* CaNiCu [Cm, monoclinic]: r²SCAN mean Bader basin volume (Ca) 14.2 Å³, mean Bader basin volume (Ni) 18.4 Å³, mean Bader basin volume (Cu) 18.4 Å³
* Mn₂NbAl [Fm3̄m, cubic]: r²SCAN mean Bader basin volume (Mn) 15.1 Å³, mean Bader basin volume (Nb) 16.8 Å³, mean Bader basin volume (Al) 13.1 Å³
* AgZnAl4 [C2/m]: r²SCAN mean Bader basin volume (Ag) 19.9 Å³, mean Bader basin volume (Zn) 15.8 Å³, mean Bader basin volume (Al) 15.0 Å³
* CsPbYBr₆ [P312, trigonal]: r2SCAN+rVV10 mean Bader basin volume (Cs) 40.6 Å³, mean Bader basin volume (Pb) 25.5 Å³, mean Bader basin volume (Y) 14.9 Å³, mean Bader basin volume (Br) 43.8 Å³